First-principles data

According to r2SCAN meta-GGA, LiBeSb (lithium beryllium antimonide) in P63mc has a formation energy of -0.33 eV/atom. According to DFT (PBE), PbLaTe in P4/nmm has a formation energy of -1.02 eV/atom. According to r2SCAN+rVV10, ordered In0.5Al0.5S in I4/mcm has a formation energy of -0.93 eV/atom. According to r2SCAN+rVV10, SrLi2NF in Cmcm has a formation energy of -1.65 eV/atom. At the r2SCAN+rVV10 level, CaZnBr4 (calcium zinc bromide) in I41/a shows a formation energy of -1.62 eV/atom. At the r2SCAN meta-GGA level, LaMgAs in P4/nmm shows a formation energy of -0.95 eV/atom. At the r2SCAN meta-GGA level, Zr2In2Pb5C (zirconium indium lead carbide) in P-3m1 shows a formation energy of -0.25 eV/atom. At the r2SCAN meta-GGA level, Cs3LaF6 (cesium lanthanum fluoride) in R-3 shows a formation energy of -3.51 eV/atom. At the r2SCAN+rVV10 level, Cs6S3Br7 in P2 shows a formation energy of -1.53 eV/atom. According to r2SCAN meta-GGA, D03 SnCu3 has a formation energy of 0.09 eV/atom. In the lab, SnCu3 (ε) shows a formation enthalpy of -31 kJ/mol (298 K). According to r2SCAN+D4, YCl2 (yttrium chloride) in C2/m has a formation energy of -2.30 eV/atom. According to r2SCAN meta-GGA, the Lu-Zn-Al compound LuZn2Al2 in I4/mmm has a formation energy of -0.38 eV/atom.